According to r²SCAN, neutral Fe on the S site (Fe<sub>S</sub>) in tetragonal FeNi<sub>2</sub>S<sub>4</sub> (I4<sub>1</sub>/amd) (vs. pure elements, 28 atoms/cell) (remark: doubtful) has a ΔE<sub>f</sub> of 0.7 eV.